DFT results

At the transition-state theory on r2SCAN+rVV10 level, the reaction EtOH → OEt* + H* (by O-H scission, opening one of the surface's Si-O bonds; EtOH = ethanol) on non-crystalline SiO2 with 4.1 surface OH groups per square nanometer (10 Pa gas pressure, 1.45 nm² cell) (remark: this method missed its lab check on sticking probabilities; a lower path may exist; one patch of a glass that a learned potential made; the product can fall back, so it assumes a further step that takes 1 s; the slab has a lower form; with estimated vibrations) shows a log10 of the net rate per site in s⁻¹, ignoring competing reactions (150 °C) of -4.1, a log10 of the net rate per site in s⁻¹, ignoring competing reactions (250 °C) of -4.8, a log10 of the net rate per site in s⁻¹, ignoring competing reactions (350 °C) of -6.1 and a log10 of the net rate per site in s⁻¹, ignoring competing reactions (450 °C) of -7.1.
At the transition-state theory on HSE06-D3(BJ)//r2SCAN+rVV10 level, the reaction [C5H7O2]* + Ru(chd)(CO)3 → [C5H7O2]Ru(chd)(CO)2* + CO (Ru(chd)(CO)3 = tricarbonyl(1,3-cyclohexadiene)ruthenium) at a full inhibitor layer of acetylacetone (enol) (bound by Hacac + NH2* → C5H7O2* + NH3; 3.4 per nm²), less one molecule per cell, on NH2/NH-terminated amorphous Si3N4 (4.3 NH2/nm², 4.3 NH/nm²) (10 Pa gas pressure, 1.16 nm² cell) (remark: not checked against measurements; a lower path may exist; from a constrained structure, not a true saddle; its edge-sharing tetrahedra may be unusually reactive; one patch of a glass that a learned potential made; the separated products may be too high; the slab has a lower form; with estimated vibrations) shows a log10 of the net rate per site in s⁻¹, ignoring competing reactions (150 °C) of -16.3, a log10 of the net rate per site in s⁻¹, ignoring competing reactions (250 °C) of -13.3 and a log10 of the net rate per site in s⁻¹, ignoring competing reactions (350 °C) of -11.3.
At the transition-state theory on optB88-vdW//r2SCAN+rVV10 level, the reaction acetone → C3H5O* + H* (by C-H scission, on the surface's metal atoms) on bare TiN(100) (1.16 nm² cell, gas at 10 Pa) (remark: r2SCAN+rVV10 missed its lab check on sticking probabilities; assumes that the H is carried off) shows a log10 of the net rate per site in s⁻¹, ignoring competing reactions (150 °C) of 2.3, a log10 of the net rate per site in s⁻¹, ignoring competing reactions (250 °C) of 1.7, a log10 of the net rate per site in s⁻¹, ignoring competing reactions (350 °C) of 1.4 and a log10 of the net rate per site in s⁻¹, ignoring competing reactions (450 °C) of 1.2.
At the transition-state theory on optB88-vdW//r2SCAN+rVV10 level, the reaction HfCp(NMe2)3 → Hf(C5H5)(NMe2)2* + NMe2* (HfCp(NMe2)3 = (cyclopentadienyl)tris(dimethylamido)hafnium) at a full inhibitor layer of butanethiol (bound by BuSH → C4H9S* + ½ H2; 6.1 per nm²), less one molecule per cell, on clean Cu(111) (10 Pa gas pressure, 1.48 nm² cell) (remark: not checked against measurements; a surface atom is drawn up, over an unknown barrier; from a constrained structure, not a true saddle; its electronic state is in doubt; the final products' energy is unknown; with estimated vibrations) shows a log10 of the net rate per site in s⁻¹, ignoring competing reactions (150 °C) of -38.9, a log10 of the net rate per site in s⁻¹, ignoring competing reactions (250 °C) of -32.5 and a log10 of the net rate per site in s⁻¹, ignoring competing reactions (350 °C) of -28.2.
At the transition-state theory on rev-vdW-DF2//r2SCAN+rVV10 level, the reaction Hf(OiPr)4 → C12H27HfO4* + H* (by C-H scission; Hf(OiPr)4 = tetraisopropoxohafnium) at a full inhibitor layer of acetylacetone (enol) (bound by Hacac → C5H7O2* + ½ H2; 2.7 per nm²) on clean W(110) (10 Pa gas pressure, 1.48 nm² cell) (remark: not checked against measurements; assumes that the H is carried off; with estimated vibrations) shows a log10 of the net rate per site in s⁻¹, ignoring competing reactions (150 °C) of -22.8, a log10 of the net rate per site in s⁻¹, ignoring competing reactions (250 °C) of -19.7 and a log10 of the net rate per site in s⁻¹, ignoring competing reactions (350 °C) of -17.6.
According to transition-state theory on r2SCAN+rVV10, the reaction ZnEt2 → ZnEt* + Et* (ZnEt2 = diethylzinc) at a full inhibitor layer of aniline (bound by aniline → C6H6N* + ½ H2; 2.6 per nm²), less one molecule per cell, on bare Mo(110) (1.54 nm² cell, gas at 10 Pa) (remark: not checked against measurements; from a constrained structure, not a true saddle; with estimated vibrations) has a log10 of the net rate per site in s⁻¹, ignoring competing reactions (150 °C) of 4.4, a log10 of the net rate per site in s⁻¹, ignoring competing reactions (250 °C) of 4.2 and a log10 of the net rate per site in s⁻¹, ignoring competing reactions (350 °C) of 4.0.
At the transition-state theory on rev-vdW-DF2//r2SCAN+rVV10 level, the reaction Hacac → acac* + H* (by O-H scission; Hacac = acetylacetone (enol)) on wurtzite CoO(0001) with 5.7 bridging OH per nm² (a model of cobalt's native oxide) (1.40 nm² cell, gas at 10 Pa) (remark: this method missed its lab check on sticking probabilities; a higher saddle may lie on the way; the product can fall back, so it assumes a further step that takes 1 s; the saddle may be that of another motion; this method nearly closes the oxide's gap) shows a log10 of the net rate per site in s⁻¹, ignoring competing reactions (150 °C) of 3.6, a log10 of the net rate per site in s⁻¹, ignoring competing reactions (250 °C) of 0.3, a log10 of the net rate per site in s⁻¹, ignoring competing reactions (350 °C) of -2.0 and a log10 of the net rate per site in s⁻¹, ignoring competing reactions (450 °C) of -3.6.
At the transition-state theory on rev-vdW-DF2//r2SCAN+rVV10 level, the reaction O-H* + Hf(MeCp)2Me2 → O-Hf(MeCp)2Me* + CH4 (Hf(MeCp)2Me2 = dimethylbis(methylcyclopentadienyl)hafnium) at a full inhibitor layer of bis(dimethylamino)dimethylsilane (bound by SiMe2(NMe2)2 + H* → SiC4H12N* + C2H7N; 1.7 per nm²) on non-crystalline HfO2 with 6.7 surface OH groups per square nanometer (10 Pa gas pressure, 1.19 nm² cell) (remark: not checked against measurements; crowded by its periodic images; one patch of a glass that a learned potential made; with estimated vibrations) shows a log10 of the net rate per site in s⁻¹, ignoring competing reactions (150 °C) of -19.0, a log10 of the net rate per site in s⁻¹, ignoring competing reactions (250 °C) of -16.0 and a log10 of the net rate per site in s⁻¹, ignoring competing reactions (350 °C) of -13.9.
According to transition-state theory on HSE06-D3(BJ)//r2SCAN+rVV10, the reaction [C4H10O3P]* + Mo(PhEt)2 → [C4H10O3P]Mo(PhEt)* + PhEt (Mo(PhEt)2 = bis(ethylbenzene)molybdenum) at a full inhibitor layer of butylphosphonic acid (bound by BuPO3H2 + OH* → PC4H10O3* + H2O; 5.4 per nm²) on non-crystalline Al2O3 with 7.2 surface OH groups per square nanometer (10 Pa gas pressure, 1.11 nm² cell) (remark: not checked against measurements; crowded by its periodic images; from a constrained structure, not a true saddle; its electronic state is in doubt; one patch of a glass that a learned potential made; the constraint may raise the top; the reference layer relaxed to a lower form; the separated products may be too high; the slab has a lower form; with estimated vibrations) has a log10 of the net rate per site in s⁻¹, ignoring competing reactions (150 °C) of -42.0, a log10 of the net rate per site in s⁻¹, ignoring competing reactions (250 °C) of -34.4 and a log10 of the net rate per site in s⁻¹, ignoring competing reactions (350 °C) of -29.3.
According to transition-state theory on HSE06-D3(BJ)//r2SCAN+rVV10, the reaction O-[C3H9Si]* + Hf(NMe2)4 → O-Hf(NMe2)3* + [C3H9Si]NMe2 (Hf(NMe2)4 = tetrakis(dimethylamido)hafnium) at a full inhibitor layer of (dimethylamino)trimethylsilane (bound by SiMe3(NMe2) + H* → SiC3H9* + C2H7N; 3.0 per nm²), less one molecule per cell, on hydroxylated monoclinic ZrO2(-111), with 4.5 bridging OH per nm² (1.33 nm² cell, gas at 10 Pa) (remark: not checked against measurements; from a constrained structure, not a true saddle; the separated products may be too high; with estimated vibrations) has a log10 of the net rate per site in s⁻¹, ignoring competing reactions (150 °C) of -17.1, a log10 of the net rate per site in s⁻¹, ignoring competing reactions (250 °C) of -15.0 and a log10 of the net rate per site in s⁻¹, ignoring competing reactions (350 °C) of -13.6.
According to transition-state theory on optB88-vdW//r2SCAN+rVV10, the reaction HfCp(NMe2)3 → Hf(C5H5)(NMe2)2* + NMe2* (HfCp(NMe2)3 = (cyclopentadienyl)tris(dimethylamido)hafnium) at a full inhibitor layer of 1,2,4-triazole (bound by triazole → C2H3N3*; 3.8 per nm²), less one molecule per cell, on clean Ru(0001) (10 Pa gas pressure, 1.57 nm² cell) (remark: not checked against measurements; an unconfirmed saddle; the product can fall back, so it assumes a further step that takes 1 s; with estimated vibrations) has a log10 of the net rate per site in s⁻¹, ignoring competing reactions (150 °C) of -9.7, a log10 of the net rate per site in s⁻¹, ignoring competing reactions (250 °C) of -11.7 and a log10 of the net rate per site in s⁻¹, ignoring competing reactions (350 °C) of -13.1.
At the transition-state theory on HSE06-D3(BJ)//r2SCAN+rVV10 level, the reaction RuCpEt(CO)2 → Ru(C5H5)Et(CO)* + CO (RuCpEt(CO)2 = dicarbonyl(cyclopentadienyl)(ethyl)ruthenium) on Cu2O(100) with 5.6 bridging OH per nm² (a model of copper's native oxide) (1.43 nm² cell, gas at 10 Pa) (remark: r2SCAN+rVV10 missed its lab check on sticking probabilities; a lower path may exist; with estimated vibrations) shows a log10 of the net rate per site in s⁻¹, ignoring competing reactions (150 °C) of -12.8, a log10 of the net rate per site in s⁻¹, ignoring competing reactions (250 °C) of -10.7, a log10 of the net rate per site in s⁻¹, ignoring competing reactions (350 °C) of -9.3 and a log10 of the net rate per site in s⁻¹, ignoring competing reactions (450 °C) of -8.2.